Simulation summary

- Co2MgO4 (P4_122, no. 91): DFT-r2SCAN phonon mean free path at 50% cumulative lattice thermal conductivity at room temperature (BTE, r2SCAN) 150.3 nm, four-phonon scattering fraction for heat-carrying modes at room temperature from the Boltzmann transport equation with r2SCAN 3.2 %, κ_lat/α_linear (r2SCAN, 300 K) 5.42 MW/m
- Mo2TiC2 (R-3m, no. 166), (01-15) slab: DFT-r2SCAN electron work function 4.2 eV
- Mg7Sn2Sb2 (Fd-3m): DFT-HSE06 computed direct band gap 0.54 eV
- In4Mg2Se3S5 (R3m, no. 160): DD-r²SCANH with spin-orbit coupling computed energy band gap 2.6 eV
- TiLi2S3 (R-3, no. 148): DFT-HSE06 formation energy per atom -1.5 eV/atom
- Li3Mg2Pt3CdBi3 (I-4m2): DFT-r2SCAN net spin moment 0.0 μ_B/atom
- Ir2SrO4 (Pnma, no. 62): DFT-r2SCAN formation energy per atom -1.4 eV/atom
- AlGaYN3 (Cc, no. 9): DFT-r2SCAN ion-clamped dielectric constant 5.38, lowest zone-center optical phonon frequency 137 cm-1, maximum phonon frequency ω_max at Γ (with NAC) 794 cm-1, mean infrared-active phonon frequency 287 cm-1